1. V$_5$Pt (Cmmm): HISS lowest zone-center optical phonon frequency (negative if imaginary) 133.7 cm^-1
2. Si$_2$TeS$_3$ (Cm): PET-OMat-S+D3(BJ) (machine-learned potential) formation enthalpy -0.53 eV per atom
3. C$_2$F$_6$O$_3$ (P$\bar{1}$), at 3 GPa: r²SCAN+D3(BJ) (remark: without LO-TO splitting) ω$_{max}$(Γ) 1293 cm^-1
4. Zr$_4$Mo (C2/m): hybrid DFT (HSE06) (remark: doubtful: it includes the strain energy of another functional's geometry) formation enthalpy 0.09 eV per atom